| formula | system | method | remark | log10 of the net rate per site in s⁻¹ at 150 °C, for this reaction in the absence of competing ones | log10 of the net rate per site in s⁻¹ at 250 °C, for this reaction in the absence of competing ones | log10 of the net rate per site in s⁻¹ at 350 °C, for this reaction in the absence of competing ones | log10 of the net rate per site in s⁻¹ at 450 °C, for this reaction in the absence of competing ones |
|---|---|---|---|---|---|---|---|
| clean tungsten (110) surface | reaction AlCl3 → AlCl2* + Cl*, supercell area 1.13 nm², p_gas = 10 Pa | transition-state theory on rev-vdW-DF2//r2SCAN+rVV10 | this method missed its lab check on sticking probabilities; an upper limit; no saddle was found | 4.3 | 4.3 | 4.3 | 4.2 |
| methylated amorphous SiO2 as a model for SiOCH, with 2.8 Si–CH3 nm⁻² and 1.4 OH nm⁻² | reaction OH* + phenol → OPh* + H2O, supercell area 1.45 nm², p_gas = 10 Pa | transition-state theory on optB88-vdW//r2SCAN+rVV10 | r2SCAN+rVV10 missed its lab check on sticking probabilities; one patch of a glass that a learned potential made; the slab may have a lower form; with estimated vibrations | -7.3 | -6.2 | -5.4 | -4.9 |